rhombohedral ReCsCl$_{6}$ (space group R$\bar{3}$m, No. 166), under 1 GPa pressure by DFT-LDA → density of states within about 0.2 eV of the Fermi level 0.619 states/eV per atom, spin polarisation near the Fermi level 87.33 %, largest spin moment on one atom 1.440 μB
monoclinic CrRbI$_{3}$ (space group C2/m, No. 12), ferromagnetic by GGA-PBEsol → calculated band gap 0.0 eV
Mg3Nb6O11 (space group P-3m1), +1.5% biaxial strain in the (10-10) plane by HSE → calculated band gap 1.1 eV
rhombohedral NiMo$_{2}$Ta (space group R$\bar{3}$m, No. 166) by vdW-DF-cx → density of states within about 0.2 eV of the Fermi level 0.943 states/eV per atom, mean Fermi velocity 3.922 10⁵ m/s